DFT results

| Crystal | Method | Remark | Reaction energy (each species adsorbed separately) [eV] |
|---|---|---|---|
| reaction Mo(CH3)Cp2Cl* + H* → MoCp2Cl* + CH4* on Mo(110) | rev-vdW-DF2 | this method puts whole depositions too far uphill | 0.42 |
| PF2O* dissociation to PFO* + F* at the (0001) surface of ruthenium | RPBE//rev-vdW-DF2 | not checked against measurements | 0.22 |